Computed values

Crystal  Case  Theory  Remark  lg(k/s⁻¹) for passage through the transition state at 400 °C  lg(k/s⁻¹) for passage through the transition state at 600 °C  lg(k/s⁻¹) for passage through the transition state at 800 °C  lg(k/s⁻¹) for passage through the transition state at 1000 °C
otherwise H-covered Si(001)-2×1  reaction SnH2* → Sn* + H2(g) (elimination from an adsorbed fragment; the group's H leaves with one of its own H atoms) bridging neighbouring atoms of two dimers in one row (Si and Si), 2.36 nm² cell  transition-state theory on RPBE//r²SCAN+rVV10  not checked against measurements  2.5  5.0  6.6  7.7